First-principles data

When Hf3 O8 Sr2 in C2/m is calculated with r2SCAN meta-GGA, the Sr RMS displacement per axis at 298 K is 0.080 Å, the Hf RMS displacement per axis at 298 K is 0.068 Å and the O RMS displacement per axis at 298 K is 0.082 Å.

When Fe6 Ge6 Nb1 in P6/mmm is calculated with DFT (PBEsol), the resistivity ρ at 300 K is 210.0 micro-ohm cm.

We ran r2SCAN meta-GGA on TiRhPdCu in Pmmm and found that its a-axis resistivity at 300 K is 15 micro-ohm cm, its electrical resistivity along the b axis at 300 K is 18 micro-ohm cm and its c-axis resistivity at 300 K is 12 micro-ohm cm.

We ran HSE06 + spin-orbit coupling on electrons in S2 Se1 Sr3 in P-3m1 and found that its 300 K Seebeck coefficient when doped to 1e+18 carriers per cubic centimeter is -491 uV/K, its 300 K Seebeck coefficient when doped to 1e+19 carriers per cubic centimeter is -296 uV/K, its 300 K Seebeck coefficient when doped to 1e+20 carriers per cubic centimeter is -121 uV/K and its 300 K Seebeck coefficient when doped to 1e+21 carriers per cubic centimeter is -31 uV/K.

When Al1 N2 Ti1 in P4/mmm is calculated with r2SCAN meta-GGA, the a-axis thermal pressure coefficient at 300 K is 6.4 MPa/K, the temperature derivative of thermal pressure in the b direction at 300 K is 6.4 MPa/K and the thermal pressure coefficient along the c axis at 300 K is 6.4 MPa/K.

When MgGa4O7 in C2/c (at 600 K) is calculated with r2SCAN meta-GGA, the median group velocity v$_g$ of the heat carriers in the direction of maximum thermal conductivity is 2.5 km s⁻¹ and the median relaxation time of heat-carrying phonons along the highest-κ direction is 4.1 ps.

When As2 Sr3 in P-3m1 (at a temperature of 300 K) is calculated with r2SCAN+rVV10, the a-axis lattice thermal conductivity is 1.4 W m-1 K-1, the b-direction phonon thermal conductivity k$_{ph}$ is 1.4 W m-1 K-1 and the c-axis lattice thermal conductivity is 1.5 W m-1 K-1.

When MnCr2S4 in C2/m is calculated with r2SCAN meta-GGA, the α$_V$/3 at 100 K is 5.8 ×10⁻⁶ K⁻¹, the α$_V$/3 at 200 K is 9.7 ×10⁻⁶ K⁻¹, the α$_V$/3 at 300 K is 11.0 ×10⁻⁶ K⁻¹, the α$_V$/3 at 400 K is 11.5 ×10⁻⁶ K⁻¹, the α$_V$/3 at 500 K is 11.7 ×10⁻⁶ K⁻¹ and the α$_V$/3 at 700 K is 12.0 ×10⁻⁶ K⁻¹.